amorphous Hf–Al–La–O (21.7 at.% Hf, 11.1 at.% Al, 2.9 at.% La and 64.3 at.% O) was studied in r2SCAN (remark: a learned potential made the glass), where its static relative permittivity εr equals 17.1.

amorphous Si–B–O–N (28.4 at.% Si, 12.2 at.% B, 28.6 at.% O and 30.9 at.% N) was studied in r²SCAN+rVV10 (remark: a learned potential made the glass), where its density (d) equals 2.472 g/cc, its Young's modulus E equals 125 GPa, its average cation CN equals 3.64, its average bond distance equals 1.629 angstrom and its formation energy E_f equals -1.79 eV/atom.

Within r²SCAN+rVV10, amorphous GeSbSe (atomic ratio Ge:Sb:Se = 37:29:34) (remark: a learned potential made the glass) is found to have a density (d) of 5.253 g/cc, a Young's modulus E of 33.5 GPa, a mean coordination number (MCN) of 3.08, an average bond distance of 2.588 angstrom and a formation energy E_f of -0.0279 eV/atom.

amorphous SbSe (atomic ratio Sb:Se = 47:53) was studied in r²SCAN with HSE06's shift (remark: a learned potential made the glass; this method failed a lab check: Tauc gap, between like materials), where its calculated Tauc band gap equals 1.17 eV.

Within r2SCAN, amorphous Hf–Al–Nb–O (21.9 at.% Hf, 7.1 at.% Al, 4.7 at.% Nb and 66.3 at.% O) (remark: a learned potential made the glass) is found to have a static relative permittivity εr of 18.5.

amorphous Al–B–Si–O–N (20.6 at.% Al, 10.1 at.% B, 9.7 at.% Si, 48.3 at.% O and 11.3 at.% N) was studied in r2SCAN (remark: a learned potential made the glass), where its static relative permittivity εr equals 6.85.

amorphous Hf–Zr–Al–O (19.3 at.% Hf, 11.2 at.% Zr, 3.4 at.% Al and 66.1 at.% O) was studied in r²SCAN with HSE06's shift (remark: a learned potential made the glass), where its calculated Tauc band gap equals 5.29 eV and its n (λ = 633 nm) equals 2.099.

Within r2SCAN, amorphous Zr–Al–Y–La–O (19.8 at.% Zr, 9.7 at.% Al, 3.6 at.% Y, 2.9 at.% La and 64 at.% O) (remark: a learned potential made the glass) is found to have a static relative permittivity εr of 18.7.

Within r²SCAN with HSE06's shift, amorphous Si23Se77 (remark: a learned potential made the glass) is found to have a n (λ = 1550 nm) of 2.257.

Within r²SCAN+rVV10, amorphous Zr–Hf–Ta–Ti–O (10 at.% Zr, 9 at.% Hf, 7.4 at.% Ta, 5.8 at.% Ti and 67.9 at.% O) (remark: a learned potential made the glass) is found to have a density (d) of 6.894 g/cc, a Young's modulus E of 118 GPa, an average cation CN of 6.18, an average bond distance of 2.061 angstrom and a formation energy E_f of -3.45 eV/atom.

amorphous Zn–Sn–Ga–In–O (23.1 at.% Zn, 13 at.% Sn, 3.8 at.% Ga, 2.1 at.% In and 58 at.% O) was studied in r²SCAN+rVV10 (remark: a learned potential made the glass), where its density (d) equals 6.082 g/cc, its Young's modulus E equals 106 GPa, its average cation CN equals 4.88, its average bond distance equals 2.022 angstrom and its formation energy E_f equals -1.70 eV/atom.

Within r2SCAN, amorphous Ga–In–Zn–O (28.3 at.% Ga, 7.8 at.% In, 4.9 at.% Zn and 59 at.% O) (remark: a learned potential made the glass) is found to have a static relative permittivity εr of 13.8.

Within r²SCAN+rVV10, amorphous Zn–In–Zr–O (19.3 at.% Zn, 13 at.% In, 9.6 at.% Zr and 58.1 at.% O) (remark: a learned potential made the glass) is found to have a density (d) of 6.063 g/cc, a Young's modulus E of 110 GPa, an average cation CN of 5.14, an average bond distance of 2.085 angstrom and a formation energy E_f of -2.22 eV/atom.

amorphous Sn77Ga14Hf9 oxide was studied in r²SCAN+rVV10 (remark: a learned potential made the glass), where its density (d) equals 6.708 g/cc, its Young's modulus E equals 128 GPa, its average cation CN equals 5.79, its average bond distance equals 2.057 angstrom and its formation energy E_f equals -1.95 eV/atom.

Within r2SCAN, amorphous Cu57Ta37Zr6 (remark: a learned potential made the glass) is found to have a density (d) of 12.11 g/cc, a mean coordination number (MCN) of 12.3, an average bond distance of 2.758 angstrom and a formation energy E_f of 0.124 eV/atom.

Within r2SCAN, amorphous In–Ga–Sn–O (30.4 at.% In, 6.3 at.% Ga, 2.8 at.% Sn and 60.6 at.% O) (remark: a learned potential made the glass) is found to have a static relative permittivity εr of 15.2.